Computed values

## alpha-cristobalite SiO2 (101) surface, single silanol coverage 4.9 /nm², reaction O-Cu(acac)* + HCOOH → O-Cu(O2CH)* + Hacac (co-reactant's ligand exchange; following O-H* + Cu(acac)2 → O-Cu(acac)* + Hacac; the grafted Cu is bonded to one O of the surface), 1.63 nm² surface cell
transition-state theory on HSE06-D3(BJ)//r2SCAN+rVV10 results
remark: r2SCAN+rVV10 missed its lab check on barriers; a higher saddle may lie on the way; the products lie above the transition state
log10 of the rate constant in s⁻¹ from the adsorbed state at 100 °C: -0.3
log10 of the rate constant in s⁻¹ from the adsorbed state at 200 °C: 2.6
log10 of the rate constant in s⁻¹ from the adsorbed state at 300 °C: 4.4
log10 of the rate constant in s⁻¹ from the adsorbed state at 400 °C: 5.8